Calculated properties

Compound; Symmetry; Theory; Relative energy E_rel (reference: P4/mmm structure) [meV per atom]
CdZnO2; P3m1; RPBE; -73.24